RPBE on rescaled rev-vdW-DF2 geometries gives the MnP-type RhSi(011) slab in which one Rh atom 3.3 Å below the Si-terminated surface is replaced by Mo (lattice parameters b < a < c) (remark: the same calculation in rev-vdW-DF2 missed its lab check on pure metals) a substitution energy of Mo for Rh relative to bulk Mo and bulk Rh of 1.89 eV.

rev-vdW-DF2 predicts that the S_Al defect 2.2 Å beneath the Al/Ir-terminated (110) surface of IrAl (remark: this method missed its lab check on pure metals) has a substitution energy ΔE_sub (S reservoir: H2S gas minus H2, Al reservoir: solid Al) of 3.29 eV and a segregation energy relative to the equivalent site 4.4 Å below the surface (negative if this site is favored) of -0.78 eV.

BEEF-vdW on rescaled rev-vdW-DF2 geometries gives B filling a single Ni vacancy 3.8 Å beneath the δ-Ni2Si(100) surface with Ni termination (cell edges b₀ < a₀ < c₀, B sits off the site in the optimized structure) (remark: the same calculation in rev-vdW-DF2 missed its lab check on pure metals; the clean slab may be magnetic) a ΔE for host + BH3(g) → host with B replacing one Ni + 3/2 H2(g) + Ni(s, ferromagnetic) of 0.56 eV.

RPBE on rescaled rev-vdW-DF2 geometries gives I in place of one Si atom in the top plane of the Ru/Si-terminated CsCl-type RuSi(110) surface (I does not stay on-site when relaxed) (remark: the same calculation in rev-vdW-DF2 missed its lab check on pure metals) a substitution energy ΔE_sub (I source: HI gas minus 0.5 H2, Si sink: solid Si) of 0.43 eV and a segregation energy relative to the equivalent site 4.2 Å below the surface (negative if this site is favored) of -5.24 eV.

RPBE on rescaled rev-vdW-DF2 geometries gives substitutional S at a site 4.6 Å below the Nb(110) surface (remark: the same calculation in rev-vdW-DF2 missed its lab check on pure metals) a substitution energy ΔE_sub (S reservoir: H2S gas minus H2, Nb reservoir: solid Nb) of 0.08 eV.

RPBE on r2SCAN geometries gives substitutional Ir on the Ni site in amorphous Ni60Nb40 (averaged over sites) (remark: not checked against measurements; a learned potential made the glass; only 2 sites gave a value) a site-substitution energy against elemental bulk Ir and Ni of -0.42 eV.

BEEF-vdW on rescaled rev-vdW-DF2 geometries predicts that one P atom in Mo(100) (substitutional site, top surface layer) (remark: the same calculation in rev-vdW-DF2 missed its lab check on pure metals; metastable, as the impurity lies lower away from the site) has a formation energy of substitutional P at the Mo site relative to PH3(g) − 3/2 H2(g) and Mo(s) of -2.24 eV and a segregation energy relative to the equivalent site 4.6 Å below the surface (negative if this site is favored) of -2.55 eV.

BEEF-vdW on rescaled rev-vdW-DF2 geometries gives one Mo atom in W(110) (substitutional site, top surface layer) (remark: the same calculation in rev-vdW-DF2 missed its lab check on pure metals) a substitution energy of Mo for W relative to bulk Mo and bulk W of -0.20 eV and a segregation energy relative to the equivalent site 4.4 Å below the surface (negative if this site is favored) of -0.18 eV.

RPBE on r2SCAN geometries predicts that Ta on Ti's site in amorphous Ti42Si8N50 (mean over sites) (remark: not checked against measurements; a learned potential made the glass) has a site-substitution energy against elemental bulk Ta and Ti of 1.16 eV.

r2SCAN+rVV10 on rescaled rev-vdW-DF2 geometries predicts that Ta in place of one Si atom in the top plane of the Si-terminated tetragonal WSi2(112) surface (remark: the same calculation in rev-vdW-DF2 missed its lab check on pure metals) has a substitution energy of Ta for Si relative to bulk Ta and bulk Si of 1.34 eV and a segregation energy relative to the equivalent site 4.4 Å below the surface (negative if this site is favored) of -0.29 eV.

RPBE on rescaled rev-vdW-DF2 geometries gives Cu_Co in CoSi2(111) (Si-terminated, site depth 3.8 Å) (remark: the same calculation in rev-vdW-DF2 missed its lab check on pure metals; the thin clean slab is slightly more stable with its upper planes slid) an E_f(Cu_Co) vs. solid Cu and FM bulk Co of 1.38 eV.

r2SCAN+rVV10 on rescaled rev-vdW-DF2 geometries gives In in place of one Rh atom 4.3 Å below the Al/Rh-terminated RhAl(110) surface (remark: the same calculation in rev-vdW-DF2 missed its lab check on pure metals) a formation energy of substitutional In at the Rh site relative to InH3(g) − 3/2 H2(g) and Rh(s) of 2.05 eV.

rev-vdW-DF2 predicts that Cu in place of one Si atom in the top plane of the Si-terminated NbSi2(10-12) surface (remark: this method missed its lab check on pure metals; metastable, as the impurity lies lower away from the site) has a substitution energy of Cu for Si relative to bulk Cu and bulk Si of 1.65 eV and a segregation energy relative to the equivalent site 4.1 Å below the surface (negative if this site is favored) of 0.15 eV.

BEEF-vdW on rescaled rev-vdW-DF2 geometries predicts that N_Ru in RuAl(110) (Al/Ru-terminated, site depth 4.2 Å) (N does not stay on-site when relaxed) (remark: the same calculation in rev-vdW-DF2 missed its lab check on pure metals) has a formation energy of substitutional N at the Ru site relative to NH3(g) − 3/2 H2(g) and Ru(s) of 3.05 eV.

RPBE on r2SCAN geometries gives Zr on Ti's site in amorphous TiN (mean over sites) (remark: not checked against measurements; a learned potential made the glass) a site-substitution energy against elemental bulk Zr and Ti of -0.03 eV.

rev-vdW-DF2 gives Sb_Ni in NiAl(110) (Al/Ni-terminated, site depth 4.2 Å) (remark: this method missed its lab check on pure metals) a ΔE for host + SbH3(g) → host with Sb replacing one Ni + 3/2 H2(g) + Ni(s, ferromagnetic) of 2.67 eV.

r2SCAN+rVV10 on rescaled rev-vdW-DF2 geometries predicts that Al in place of one Si atom 4.5 Å below the Si-terminated hexagonal MoSi2(10-11) surface (remark: the same calculation in rev-vdW-DF2 missed its lab check on pure metals) has a substitution energy of Al for Si relative to bulk Al and bulk Si of 0.05 eV.

RPBE on rescaled rev-vdW-DF2 geometries gives Si-terminated TaSi2(10-12) with one Si atom in the surface plane replaced by Ta (remark: the same calculation in rev-vdW-DF2 missed its lab check on pure metals) a substitution energy of Ta for Si relative to bulk Ta and bulk Si of 2.09 eV and a segregation energy relative to the equivalent site 4.2 Å below the surface (negative if this site is favored) of 0.32 eV.

BEEF-vdW on rescaled rev-vdW-DF2 geometries gives the Sn_Co defect 4.3 Å beneath the Co/Si-terminated (100) surface of CoSi (remark: the same calculation in rev-vdW-DF2 missed its lab check on pure metals; the clean slab may be magnetic) a substitution energy (Sn taken from solid α-Sn, Co returned to ferromagnetic solid Co) of 4.80 eV.

RPBE on rescaled rev-vdW-DF2 geometries gives substitutional F at the Ti site 4.6 Å below the Si/Ti-terminated C54-TiSi2(131) surface (a < b < c setting, F relaxes off-site) (remark: the same calculation in rev-vdW-DF2 missed its lab check on pure metals; a host atom moved far off its site) a substitution energy ΔE_sub (F source: HF gas minus 0.5 H2, Ti sink: solid Ti) of 4.41 eV.

rev-vdW-DF2 gives one Si atom in Ir(100) (substitutional site, top surface layer) (remark: this method missed its lab check on pure metals; the real surface reconstructs, unlike this one) a substitution energy of Si for Ir relative to bulk Si and bulk Ir of -1.19 eV and a segregation energy relative to the equivalent site 3.8 Å below the surface (negative if this site is favored) of -1.06 eV.

BEEF-vdW on rescaled rev-vdW-DF2 geometries gives arsenic incorporated at one Si lattice site 3.1 Å beneath the PtSi(011) surface (Si-terminated) (lattice parameters b < a < c) (remark: the same calculation in rev-vdW-DF2 missed its lab check on pure metals) a formation energy of substitutional As at the Si site relative to AsH3(g) − 3/2 H2(g) and Si(s) of 0.51 eV and a segregation energy relative to the equivalent site 5.1 Å below the surface (negative if this site is favored) of 0.12 eV.

BEEF-vdW on rescaled rev-vdW-DF2 geometries gives F_Ti in Al3Ti(110) (Al-terminated, site depth 4.0 Å) (F does not stay on-site when relaxed) (remark: the same calculation in rev-vdW-DF2 missed its lab check on pure metals) a substitution energy ΔE_sub (F source: HF gas minus 0.5 H2, Ti sink: solid Ti) of 1.81 eV.

rev-vdW-DF2 gives Ge in place of one Mo atom 4.1 Å below the Si-terminated Mo3Si(110) surface (remark: this method missed its lab check on pure metals) a substitution energy of Ge for Mo relative to bulk Ge and bulk Mo of 1.69 eV.

BEEF-vdW on rescaled rev-vdW-DF2 geometries gives Ge in place of one Ru atom in the top plane of the Ru(10-11) surface (remark: the same calculation in rev-vdW-DF2 missed its lab check on pure metals) a substitution energy of Ge for Ru relative to bulk Ge and bulk Ru of -1.63 eV and a segregation energy relative to the equivalent site 4.4 Å below the surface (negative if this site is favored) of -1.83 eV.

RPBE on rescaled rev-vdW-DF2 geometries predicts that substitutional In at a site 1.2 Å below the Cu(110) surface (remark: the same calculation in rev-vdW-DF2 missed its lab check on pure metals) has a formation energy of substitutional In at the Cu site relative to InH3(g) − 3/2 H2(g) and Cu(s) of -1.74 eV and a segregation energy relative to the equivalent site 3.7 Å below the surface (negative if this site is favored) of -0.41 eV.

RPBE on r2SCAN geometries gives Ti on Ru's site in amorphous Ru37Ta37N26 (mean over sites) (remark: not checked against measurements; a learned potential made the glass; only 2 sites gave a value) a site-substitution energy against elemental bulk Ti and Ru of -0.64 eV.

PBEsol on r2SCAN geometries gives substitutional W on the Ta site in amorphous Ta40W35Si25 (averaged over sites) (remark: not checked against measurements; a learned potential made the glass; only 2 sites gave a value) a site-substitution energy against elemental bulk W and Ta of 0.52 eV.

RPBE on rescaled rev-vdW-DF2 geometries gives one boron atom incorporated in gamma-phase TiAl at the aluminum lattice site 5.5 Å below the (110) surface terminated by aluminum (Miller indices in the 4-atom cell setting) (remark: the same calculation in rev-vdW-DF2 missed its lab check on pure metals) a formation energy of substitutional B at the Al site relative to BH3(g) − 3/2 H2(g) and Al(s) of 0.87 eV.

r2SCAN+rVV10 on rescaled rev-vdW-DF2 geometries gives W_Co in CoAl(110) (Al/Co-terminated, site depth 4.1 Å) (remark: the same calculation in rev-vdW-DF2 missed its lab check on pure metals; the slab may have a lower magnetic state) an E_f(W_Co) vs. solid W and FM bulk Co of 3.27 eV.

RPBE on rescaled rev-vdW-DF2 geometries gives In in place of one Rh atom in the top plane of the Rh(100) surface (remark: the same calculation in rev-vdW-DF2 missed its lab check on pure metals) a formation energy of substitutional In at the Rh site relative to InH3(g) − 3/2 H2(g) and Rh(s) of -3.26 eV and a segregation energy relative to the equivalent site 3.7 Å below the surface (negative if this site is favored) of -1.40 eV.

DFT (r2SCAN) predicts that substitutional Mo on the Ru site in amorphous Ru80P20 (averaged over sites) (remark: not checked against measurements; a learned potential made the glass) has a site-substitution energy against elemental bulk Mo and Ru of -0.45 eV.